Relaxed structures from a DFT study of interstitial H near the interface of pseudomorphic Ge on Si(001)

They can include metastable forms and reference structures, such as a clean host or a free molecule. Learned potentials proposed many of the starting structures, and made any amorphous part.

A periodic cell (Ge240HSi240, charge -1), relaxed in HSE06:
481
Lattice="12.174 12.174 0 -12.174 12.174 0 0 0 33.8162" pbc="T T T"
Ge -0.61 1.827 0.702
Ge 3.042 3.045 0.701
Ge -1.827 5.479 0.702
Ge 1.825 6.697 0.701
Ge -6.697 7.914 0.701
Ge 5.477 7.914 0.701
Ge -3.044 9.131 0.702
Ge 9.129 9.13 0.701
Ge 0.608 10.349 0.702
Ge -7.914 11.566 0.701
Ge 4.26 11.566 0.702
Ge -4.262 12.783 0.701
Ge 7.912 12.783 0.702
Ge -0.609 14.001 0.701
Ge 3.043 15.218 0.702
Ge -5.479 16.436 0.702
Ge 6.695 16.435 0.701
Ge -1.827 17.653 0.702
Ge 1.825 18.87 0.702
Ge 0.608 22.522 0.702
Ge -0.001 0.001 2.167
Ge -1.219 3.653 2.167
Ge 2.433 4.871 2.166
Ge -6.088 6.087 2.166
Ge 6.086 6.088 2.167
Ge -2.436 7.305 2.167
Ge 1.217 8.523 2.167
Ge -7.305 9.74 2.166
Ge 4.869 9.74 2.167
Ge -3.653 10.957 2.167
Ge 8.52 10.956 2.167
Ge 0 12.175 2.167
Ge -8.523 13.392 2.166
Ge 3.651 13.392 2.168
Ge -4.871 14.61 2.167
Ge 7.303 14.609 2.167
Ge -1.218 15.827 2.167
Ge 2.434 17.044 2.167
Ge -2.436 19.479 2.167
Ge 1.216 20.696 2.167
Ge -3.045 3.044 3.627
Ge 0.608 4.263 3.627
Ge 4.259 5.481 3.627
Ge -4.262 6.697 3.627
Ge -0.609 7.915 3.627
Ge -9.131 9.132 3.627
Ge 3.042 9.132 3.628
Ge -5.48 10.349 3.627
Ge 6.694 10.349 3.628
Ge -1.827 11.568 3.627
Ge 10.346 11.565 3.627
Ge -10.349 12.784 3.627
Ge 1.825 12.784 3.628
Ge -6.697 14.002 3.627
Ge 5.477 14.001 3.628
Ge -3.045 15.219 3.628
Ge 0.607 16.436 3.628
Ge 4.261 17.653 3.627
Ge -4.262 18.871 3.628
Ge -0.61 20.088 3.628
Ge 1.217 2.437 5.089
Ge -3.654 4.871 5.089
Ge 0 6.089 5.089
Ge 3.651 7.306 5.091
Ge -4.871 8.523 5.088
Ge 7.303 8.523 5.091
Ge -1.217 9.742 5.089
Ge -9.74 10.958 5.089
Ge 2.434 10.958 5.091
Ge -6.089 12.176 5.089
Ge 6.085 12.175 5.091
Ge -2.436 13.393 5.09
Ge 9.736 13.391 5.088
Ge 1.216 14.61 5.09
Ge -7.307 15.828 5.088
Ge 4.868 15.827 5.09
Ge -3.653 17.045 5.09
Ge -0.002 18.262 5.09
Ge 3.652 19.479 5.088
Ge -1.219 21.914 5.09
Ge -0.61 1.826 6.548
Ge -1.827 5.481 6.55
Ge -3.045 9.134 6.549
Ge -5.482 16.438 6.55
Ge 1.827 18.87 6.549
Ge 3.042 3.047 6.553
Ge 1.825 6.698 6.553
Ge -6.697 7.915 6.552
Ge 5.477 7.916 6.554
Ge 9.129 9.133 6.553
Ge 0.608 10.35 6.553
Ge -7.914 11.568 6.553
Ge 4.26 11.566 6.553
Ge -4.264 12.786 6.551
Ge 7.911 12.784 6.553
Ge -0.611 14.002 6.553
Ge 3.042 15.218 6.553
Ge 6.694 16.436 6.552
Ge -1.828 17.655 6.553
Ge 0.608 22.523 6.552
Ge -0.001 0.002 8.013
Ge -1.22 3.652 8.008
Ge 2.435 4.873 8.016
Ge -6.089 6.089 8.014
Ge 6.086 6.089 8.015
Ge -2.435 7.309 8.01
Ge 1.217 8.524 8.016
Ge -7.306 9.741 8.014
Ge 4.868 9.742 8.017
Ge -3.655 10.959 8.012
Ge 8.52 10.958 8.016
Ge -0.001 12.177 8.016
Ge -8.523 13.395 8.015
Ge 3.65 13.393 8.016
Ge -4.874 14.613 8.012
Ge 7.302 14.61 8.015
Ge -1.22 15.829 8.016
Ge 2.433 17.046 8.014
Ge -2.438 19.481 8.016
Ge 1.22 20.696 8.01
Ge -3.044 3.047 9.473
Ge 0.605 4.258 9.471
Ge 4.261 5.484 9.48
Ge -4.261 6.703 9.472
Ge -0.611 7.916 9.475
Ge -9.132 9.132 9.477
Ge 3.042 9.133 9.481
Ge -5.48 10.351 9.477
Ge 6.694 10.351 9.481
Ge -1.831 11.568 9.474
Ge 10.348 11.569 9.476
Ge -10.349 12.785 9.477
Ge 1.825 12.783 9.479
Ge -6.698 14.005 9.478
Ge 5.476 14.001 9.479
Ge -3.051 15.225 9.474
Ge 0.607 16.437 9.478
Ge 4.258 17.653 9.477
Ge -4.265 18.875 9.48
Ge -0.605 20.086 9.472
Ge 1.217 2.438 10.94
Ge -3.651 4.878 10.931
Ge -0.005 6.083 10.93
Ge 3.655 7.309 10.945
Ge -4.872 8.524 10.94
Ge 7.299 8.525 10.945
Ge -1.221 9.743 10.936
Ge -9.74 10.959 10.939
Ge 2.434 10.959 10.944
Ge -6.089 12.177 10.939
Ge 6.084 12.177 10.944
Ge -2.444 13.397 10.932
Ge 9.738 13.396 10.937
Ge 1.217 14.611 10.94
Ge -7.304 15.832 10.942
Ge 4.865 15.827 10.94
Ge -3.655 17.048 10.942
Ge -0.003 18.263 10.94
Ge 3.65 19.48 10.94
Ge -1.211 21.912 10.931
Ge -0.61 1.829 12.401
Ge 3.043 3.048 12.403
Ge -1.828 5.481 12.4
Ge 1.818 6.69 12.389
Ge -6.698 7.913 12.403
Ge 5.472 7.932 12.416
Ge -3.046 9.133 12.401
Ge 0.604 10.344 12.4
Ge -7.914 11.567 12.401
Ge 4.261 11.562 12.409
Ge -4.264 12.787 12.402
Ge 7.917 12.783 12.4
Ge -0.619 14.005 12.391
Ge 3.042 15.215 12.408
Ge -5.482 16.446 12.408
Ge 6.698 16.443 12.39
Ge -1.828 17.655 12.405
Ge 1.824 18.871 12.403
Ge -3.034 21.305 12.39
Ge 0.608 22.525 12.401
Ge 1.22 8.512 13.849
Ge 8.524 10.947 13.849
Ge -0.012 12.18 13.848
Ge 7.308 14.621 13.849
Ge 0 0.004 13.864
Ge -1.218 3.656 13.864
Ge 2.437 4.876 13.864
Ge 6.084 6.099 13.871
Ge -2.439 7.305 13.864
Ge -7.308 9.741 13.863
Ge 4.865 9.752 13.893
Ge -3.654 10.959 13.863
Ge -8.52 13.394 13.863
Ge 3.651 13.39 13.872
Ge -4.87 14.615 13.864
Ge -1.216 15.827 13.864
Ge 2.431 17.045 13.865
Ge 6.081 18.259 13.864
Ge -2.44 19.482 13.864
Ge 1.213 20.698 13.863
Ge -3.044 3.045 15.323
Ge 0.61 4.267 15.323
Ge 4.255 5.494 15.334
Ge -4.266 6.694 15.323
Ge -0.608 7.915 15.316
Ge -9.135 9.135 15.324
Ge 3.016 9.143 15.331
Ge -5.481 10.349 15.323
Ge 6.709 10.374 15.331
Ge -1.827 11.566 15.323
Ge 10.344 11.568 15.317
Ge -10.347 12.788 15.323
Ge 1.797 12.808 15.313
Ge -6.696 14.005 15.325
Ge 5.484 14.037 15.313
Ge -3.043 15.221 15.326
Ge 0.606 16.44 15.33
Ge 4.255 17.655 15.329
Ge -4.265 18.885 15.335
Ge -0.614 20.094 15.325
Ge 1.227 2.443 16.788
Ge -3.657 4.869 16.79
Ge -0.002 6.092 16.789
Ge 3.648 7.324 16.798
Ge -4.882 8.518 16.788
Ge 7.295 8.54 16.798
Ge -1.234 9.732 16.788
Ge -9.741 10.961 16.789
Ge 2.349 10.971 16.761
Ge -6.087 12.176 16.789
Ge 6.145 12.237 16.761
Ge -2.433 13.393 16.789
Ge 9.754 13.397 16.788
Ge 1.225 14.624 16.8
Ge -7.3 15.834 16.789
Ge 4.851 15.832 16.8
Ge -3.654 17.048 16.789
Ge -0.005 18.268 16.789
Ge 3.642 19.482 16.789
Ge -1.221 21.921 16.789
H 4.795 9.961 17.024
Si 4.368 11.24 17.957
Si -0.596 1.83 18.191
Si 3.05 3.05 18.195
Si -1.828 5.477 18.192
Si 1.825 6.697 18.195
Si -6.705 7.91 18.194
Si 5.474 7.926 18.206
Si -3.056 9.122 18.191
Si 9.13 9.132 18.195
Si 0.574 10.356 18.201
Si -7.913 11.567 18.193
Si -4.258 12.776 18.193
Si 7.934 12.81 18.202
Si -0.605 13.999 18.194
Si 3.06 15.162 18.225
Si -5.472 16.426 18.199
Si 6.691 16.431 18.193
Si -1.829 17.654 18.196
Si 1.825 18.858 18.196
Si 0.608 22.521 18.193
Si 3.703 13.237 19.434
Si 0 0 19.546
Si -1.219 3.651 19.546
Si 2.435 4.873 19.549
Si -2.436 7.301 19.547
Si 1.22 8.528 19.545
Si -7.306 9.739 19.546
Si -3.65 10.951 19.546
Si 8.514 10.96 19.545
Si -8.522 13.393 19.546
Si -4.866 14.6 19.546
Si -1.216 15.826 19.545
Si 2.441 17.019 19.534
Si -6.085 18.255 19.535
Si 6.083 18.258 19.545
Si -2.437 19.48 19.549
Si 1.217 20.691 19.543
Si 4.883 9.696 19.624
Si 0.003 12.182 19.56
Si 7.295 14.613 19.56
Si -3.047 3.047 20.906
Si 0.608 4.26 20.904
Si 4.266 5.477 20.902
Si -4.263 6.693 20.903
Si -0.607 7.915 20.901
Si 3.033 9.125 20.936
Si -5.478 10.347 20.903
Si 6.706 10.35 20.936
Si -1.826 11.568 20.907
Si 10.343 11.565 20.901
Si -10.348 12.782 20.904
Si 1.871 12.788 20.865
Si -6.695 13.999 20.905
Si 5.437 13.977 20.865
Si -3.042 15.216 20.904
Si 0.615 16.427 20.901
Si 4.257 17.641 20.901
Si -4.264 18.866 20.903
Si -0.609 20.084 20.904
Si 3.042 21.301 20.903
Si 1.226 14.589 22.243
Si 4.872 15.804 22.243
Si 1.216 2.434 22.261
Si -3.653 4.87 22.265
Si -0.001 6.087 22.261
Si 3.646 7.293 22.27
Si -4.871 8.52 22.26
Si 7.315 8.516 22.27
Si -1.217 9.74 22.261
Si -9.739 10.954 22.26
Si 2.425 10.969 22.259
Si -6.087 12.172 22.261
Si 6.085 12.19 22.259
Si -2.436 13.391 22.264
Si 9.737 13.392 22.26
Si -7.306 15.826 22.261
Si -3.651 17.043 22.26
Si 0.003 18.254 22.257
Si 3.652 19.471 22.256
Si -1.218 21.912 22.259
Si -0.61 1.825 23.617
Si -1.827 5.479 23.619
Si 1.823 6.686 23.625
Si -6.697 7.909 23.615
Si 5.478 7.912 23.617
Si -3.044 9.13 23.616
Si 0.608 10.351 23.618
Si -7.913 11.562 23.617
Si 4.26 11.565 23.612
Si -4.262 12.783 23.619
Si 7.91 12.786 23.618
Si -0.601 13.998 23.611
Si -9.131 15.215 23.619
Si 3.044 15.212 23.606
Si -5.478 16.434 23.617
Si 6.689 16.428 23.61
Si -1.823 17.648 23.617
Si 1.827 18.866 23.616
Si -3.036 21.298 23.625
Si 0.608 22.52 23.616
Si -1.218 3.652 24.974
Si 2.432 4.863 24.98
Si 6.087 6.086 24.974
Si -2.435 7.305 24.976
Si 1.217 8.522 24.972
Si -7.305 9.735 24.973
Si 4.869 9.74 24.971
Si -3.653 10.956 24.974
Si 8.521 10.956 24.972
Si -0.003 12.174 24.975
Si 12.173 12.172 24.974
Si -8.523 13.389 24.975
Si 3.652 13.39 24.97
Si -4.871 14.609 24.975
Si 7.305 14.611 24.975
Si -1.214 15.821 24.971
Si 2.437 17.037 24.968
Si 6.087 18.255 24.97
Si -2.428 19.473 24.979
Si 1.218 20.693 24.972
Si -3.044 3.044 26.332
Si 0.606 4.256 26.335
Si 4.261 5.476 26.332
Si -4.263 6.694 26.329
Si -0.608 7.914 26.331
Si 3.044 9.13 26.329
Si -5.479 10.346 26.33
Si 6.695 10.347 26.329
Si -1.828 11.566 26.332
Si 10.346 11.564 26.331
Si -10.349 12.78 26.332
Si 1.826 12.782 26.329
Si -6.697 13.999 26.332
Si 5.477 13.999 26.329
Si -3.042 15.217 26.33
Si 0.611 16.432 26.328
Si 4.26 17.649 26.328
Si -4.26 18.867 26.331
Si -0.605 20.084 26.334
Si 3.043 21.302 26.33
Si 1.216 2.431 27.691
Si -3.652 4.87 27.689
Si -0.001 6.086 27.688
Si 3.652 7.304 27.687
Si -4.87 8.52 27.687
Si 7.304 8.521 27.686
Si -1.218 9.739 27.688
Si -9.74 10.954 27.688
Si 2.434 10.956 27.686
Si -6.088 12.172 27.688
Si 6.086 12.173 27.686
Si -2.436 13.391 27.689
Si 9.738 13.391 27.688
Si 1.218 14.607 27.687
Si -7.305 15.825 27.689
Si 4.869 15.824 27.687
Si -3.652 17.042 27.688
Si 0.003 18.257 27.689
Si 3.652 19.475 27.686
Si -1.217 21.912 27.688
Si -0.611 1.824 29.047
Si 3.042 3.043 29.046
Si -1.827 5.479 29.046
Si 1.826 6.695 29.045
Si -6.697 7.912 29.044
Si 5.478 7.912 29.044
Si -3.044 9.13 29.045
Si 9.13 9.129 29.044
Si 0.609 10.348 29.044
Si -7.914 11.564 29.045
Si 4.261 11.564 29.044
Si -4.262 12.782 29.045
Si 7.912 12.782 29.044
Si -0.609 14 29.044
Si 3.043 15.217 29.044
Si -5.478 16.434 29.045
Si 6.695 16.434 29.044
Si -1.825 17.651 29.044
Si 1.827 18.868 29.046
Si 0.608 22.52 29.045
Si -1.218 3.652 30.402
Si 2.434 4.869 30.402
Si -6.088 6.086 30.402
Si 6.087 6.087 30.401
Si -2.435 7.305 30.403
Si 1.217 8.522 30.402
Si -7.305 9.738 30.402
Si 4.869 9.739 30.401
Si -3.653 10.956 30.402
Si 8.521 10.956 30.401
Si 0 12.174 30.402
Si 12.173 12.172 30.403
Si -8.523 13.39 30.403
Si 3.652 13.39 30.401
Si -4.87 14.608 30.403
Si 7.304 14.608 30.402
Si -1.218 15.825 30.402
Si 2.435 17.042 30.403
Si -2.435 19.477 30.401
Si 1.217 20.694 30.402
Si -3.044 3.043 31.76
Si 0.608 4.261 31.76
Si 4.26 5.478 31.76
Si -4.262 6.696 31.76
Si -0.609 7.914 31.76
Si -9.131 9.13 31.76
Si 3.043 9.131 31.76
Si -5.479 10.347 31.76
Si 6.695 10.348 31.76
Si -1.827 11.565 31.76
Si 10.347 11.564 31.761
Si -10.349 12.782 31.761
Si 1.826 12.783 31.76
Si -6.697 14 31.761
Si 5.478 14 31.76
Si -3.044 15.217 31.76
Si 0.608 16.435 31.76
Si 4.261 17.652 31.761
Si -4.261 18.869 31.759
Si -0.609 20.087 31.76
Si 1.216 2.435 33.113
Si -3.653 4.87 33.113
Si -0.001 6.087 33.113
Si 3.652 7.305 33.112
Si -4.87 8.522 33.113
Si 7.304 8.521 33.112
Si -1.218 9.74 33.113
Si -9.74 10.956 33.113
Si 2.434 10.957 33.112
Si -6.088 12.174 33.112
Si 6.086 12.174 33.112
Si -2.435 13.391 33.113
Si 9.738 13.391 33.113
Si 1.217 14.609 33.113
Si -7.305 15.827 33.113
Si 4.869 15.826 33.113
Si -3.653 17.044 33.113
Si -0.001 18.261 33.113
Si 3.651 19.478 33.113
Si -1.218 21.913 33.113
